Cd1 Hg1 S4 Zn2 (space group #160), neutral V_Cd center, 32-atom cell | AM05 (remark: doubtful: the moment doesn't fit the electron count, so bands are partly filled on this k-mesh) | total spin moment per cell: 0.855 μ_B | highest spin magnetic moment among all atomic sites: 0.149 μ_B
Mn5O8 (space group C2/m), W substituting for Mn (site 1 of 3), 1 in 10 | PBE+U | total spin moment per cell: 9 μ_B | highest spin magnetic moment among all atomic sites: 4.562 μ_B